Calculated properties

initially clean Cu(110) with 11.2 Cl atoms added per nm², recoil ejection of Cu from the surface, kick along the outward normal to the Cu atom, which has 3 Cu-Cu and 3 Cu-Cl bonds to the surface and lies 0.84 Å below the highest atom, 0.72 nm² cell at 0 K, one trajectory after a recoil of 4.862 eV, the departing fragment being the kicked atoms with any ligands that hung on them, less any that have broken away by r²SCAN molecular dynamics => fragment rise at 155.77 fs 3.52 angstrom, fragment rise at 200.43 fs 4.00 angstrom, fragment rise at 262.94 fs 4.50 angstrom
rearranged form of bare monoclinic HfO2(001), then modified (added HCl: 5.7 per nm²), recoil ejection of HfCl2 from the surface, one trajectory at a recoil energy of 10.75 eV, collective outward-normal kick to HfCl₂ including bridging ligands, 5 Hf-O and 1 Cl-Hf surface bonds, Hf 2.20 Å below the highest atom, 1.06 nm² cell, 0 K, departing species defined as the kicked atoms and any ligands hanging on them, excluding any that split off by r²SCAN molecular dynamics (remark: may be off, as the trajectory didn't conserve energy well) => fragment rise at 317.39 fs 3.50 angstrom, fragment rise at 498.89 fs 4.00 angstrom, fragment rise at 601.79 fs 4.50 angstrom
initially clean W(110) with 7.1 Cl atoms added per nm², recoil ejection of W from the surface, kick along the outward normal to the W atom, which has 10 W-W and 2 W-Cl bonds to the surface and lies 1.93 Å below the highest atom, 0.85 nm² cell at 0 K, one trajectory after a recoil of 13.18 eV, the departing fragment being the kicked atoms with any ligands that hung on them, less any that have broken away by r²SCAN molecular dynamics => fragment rise at 15.07 fs 0.55 angstrom, fragment rise at 31.36 fs 1.08 angstrom, fragment rise at 47.26 fs 1.53 angstrom, fragment rise at 69.23 fs 2.06 angstrom, fragment rise at 95 fs 2.58 angstrom, fragment rise at 121.79 fs 3.03 angstrom
β-Si3N4(0001) with 6.0 NH2 and 6.0 NH per nm², then modified (NH2 replaced by Br: 0.7 per nm²), recoil ejection of SiBr from the surface, centre-of-mass kick of 64.16 eV on SiBr along the outward normal, anchored by 3 Si-N bonds, Si 2.30 Å under the highest atom, 1.50 nm² cell, 0 K, one trajectory, fragment defined as the kicked atoms plus attached ligands, excluding any that came off by r²SCAN molecular dynamics => fragment rise at 36.67 fs 3.57 angstrom, fragment rise at 41.91 fs 4.04 angstrom, fragment rise at 87.02 fs 4.52 angstrom, fragment rise at 105.52 fs 5.00 angstrom